DFT results

compound & symmetry & theory & formation enthalpy [eV/atom] \\
\hline
ordered RbPt2Se0.5S2.5 & No. 8 & PET-OMat-S (machine-learned potential) & -0.69 \\